Calculated properties

LiSiB (Pnma) by HSE06 → magnetic moment per atom 0.00 Bohr magnetons per atom
BaAl(BO3)F2 (P63/m) by r2SCAN → ΔEf -3.45 eV/atom
PaPtSi (P63/mmc) by r2SCAN → crystal density 12.71 g/cc, cohesive energy Ec 6.60 eV/atom, density of states at the Fermi level 0.787 per eV per atom
YbPtIn (Pnma) by r2SCAN → cell volume per atom 21.8 Å³ per atom
Cr2CoAl2Si4 (I4/mmm) by r2SCAN → ΔEf -0.27 eV/atom
BeThF6 (Fm-3m) by r2SCAN0 → ΔEf -3.98 eV/atom
CsHgBi (I-4m2), nonmagnetic calculation by PBE → ΔEf -0.26 eV/atom
TiVBe4 (P-3m1) by r2SCAN → theoretical band gap 0.00 eV
K2Fe3Zn3As6 (Imm2) by the learned potential PET-OMATPES, at its own relaxed structure and not DFT's → V (MLIP-relaxed) 23.86 Å³ per atom, formation energy ΔEf predicted by a machine-learned interatomic potential (MLIP) for its own relaxed structure -0.229 eV/atom, distance to the convex hull for the structure optimised solely with a machine-learnt potential 128 meV per atom
KBiTe2 (R-3m) by r2SCAN+rVV10 → crystal density 5.75 g/cc, cohesive energy Ec 2.85 eV/atom
CaBiO2I (Cmmm) by r2SCAN+rVV10 → cell volume per atom 21.2 Å³ per atom
Ba2AuBi6 (Fm-3m) by r2SCAN → cell volume per atom 34.1 Å³ per atom
TaWReRu (F-43m) by r2SCAN → ΔEf -0.09 eV/atom
TiMn4BeGa2 (R-3m) by r2SCAN (remark: the magnetic order is undecided) → magnetic moment per atom 1.41 Bohr magnetons per atom
K2ZnSiO4 (Pc) by PBE → ΔEf -2.11 eV/atom
Rb2MnCl5 (P4/nmm) by r2SCAN+U+rVV10 → cell volume per atom 29.2 Å³ per atom
Ba2Ag5Zn5 (Amm2) by r2SCAN → magnetic moment per atom 0.00 Bohr magnetons per atom
BaAl2O4 (R-3) by r2SCAN → crystal density 3.42 g/cc, formation energy with respect to competing phases 191 meV per atom, cohesive energy Ec 6.08 eV/atom; vs experiment: BaAl2O4 (P63): density 3.99 g/cm³
KAuTe (P63/mmc) by HSE06 → crystal density 6.30 g/cc
ZnSnF6 (R-3), gap: HSE06, wavelength: 589, thickness: 500 by an independent-particle absorption spectrum (r2SCAN, shifted to HSE06's gap) → theoretical absorption onset relative to the band gap 0.65 eV, variation of the optical absorption onset with polarisation 0.03 eV, abs. coeff. (589 nm) 0.00 per μm, photovoltaic efficiency limit for an absorber thickness of 500 nm 0.0 %, Vd 79.9
La5P2S3 (I4/mmm) by r2SCAN → magnetic moment per atom 0.00 Bohr magnetons per atom
Na3Mg2Cd4P5 (R-3m) by r2SCAN → crystal density 3.94 g/cc, formation energy with respect to competing phases 81 meV per atom, cohesive energy Ec 2.42 eV/atom
EuZnBi2 (I4/mmm) by r2SCAN+rVV10 → crystal density 9.61 g/cc, formation energy with respect to competing phases 33 meV per atom, cohesive energy Ec 2.85 eV/atom, density of states at the Fermi level 0.35 per eV per atom
U4O9 (Pm-3m) by r2SCAN+U → shear modulus μ 87.5 GPa, elastic modulus (E) 233 GPa
BaCuAs (P63/mmc) by r2SCAN+rVV10 → compression modulus 60 GPa
CsAu (P63/mmc) by PBE → crystal density 4.34 g/cc, cohesive energy Ec 2.15 eV/atom; vs experiment: CsAu (CsCl type, Pm-3m): density 7.065 g/cm³
LaYO3 (R-3) by the RPA on formation and cohesion (on PBEsol's orbitals) → formation energy in the random phase approximation -3.65 eV/atom
Co2Al3 (P-3m1) by r2SCAN → max. atomic moment 0.54 μ_B, saturation magnetisation μ_0M_s 0.18 T, abs(P(EF)) 35 %, E(lowest non-FM order) − E(FM) 3 meV per magnetic atom
Li3V2O5 (P-1), element: V by PBEsol+U+V (U and V by linear response) → largest atomic magnetic moment from PBEsol+U+V 1.49 μ_B
Sm2MgCoO6 (P21/c) by r2SCAN+U → ΔEf -2.87 eV/atom
Ba4Pt2Sn (I-42d) by HSE06 → theoretical minimum vertical gap between the valence and conduction bands 0.49 eV
CsCl-type YMg by PBE → compression modulus 41 GPa; vs experiment: bulk modulus 42 GPa (Voigt average from measured stiffnesses)